When the reaction CHCHCHCCHCH* → CHCHCCH* + C2H2* on Ru(10-11) is calculated with harmonic transition-state theory on r2SCAN+rVV10//rev-vdW-DF2 (remark: the same calculation in rev-vdW-DF2 missed its lab check on barriers), the log10 of the forward rate constant in s⁻¹ (200 °C) is 5.7, the log10 of the forward rate constant in s⁻¹ (300 °C) is 7.1, the log10 of the forward rate constant in s⁻¹ (400 °C) is 8.0 and the log10 of the backward rate constant in s⁻¹ (300 °C, per site at unit coverages) is 3.2.

When the reaction step from MoO2Cl2* and Si(CH3)3* to MoO2Cl* and SiCl(CH3)3* on the Mo(110) facet is calculated with harmonic transition-state theory on optB88-vdW//rev-vdW-DF2 (remark: the same calculation in rev-vdW-DF2 missed its lab check on barriers), the log10 of the forward rate constant in s⁻¹ (200 °C, per site at unit coverages) is -8.3, the log10 of the forward rate constant in s⁻¹ (300 °C, per site at unit coverages) is -4.3, the log10 of the forward rate constant in s⁻¹ (400 °C, per site at unit coverages) is -1.5 and the log10 of the backward rate constant in s⁻¹ (300 °C, per site at unit coverages) is 3.6.